Simulation summary

We ran ωB97M-V//PBE0-D3(BJ) on the gas-phase reaction Ti(C5Me5)H3 → Ti(C5Me5)H2 + H (remark: not checked against measurements; a structure keeps a stray imaginary mode) and found that its ΔG (700 K, 1 bar) is 143 kJ/mol. When a SrTiO3–SrHfO3 perovskite superlattice with (001) orientation (cation planes per layer: 3/1, stress: zero, SG Pc) is calculated with DD-PBE0 on r2SCAN+rVV10 geometries (remark: not checked against measurements; its symmetry isn't settled), the theoretical energy gap is 3.8 eV.